{"formula": "SnGaAg", "sg": "I4mm, #107", "case": "-1% biaxial strain in the (001) plane", "xc": "DFT-LDA", "remark": "doubtful", "average Fermi velocity [10⁵ m/s]": 10.69}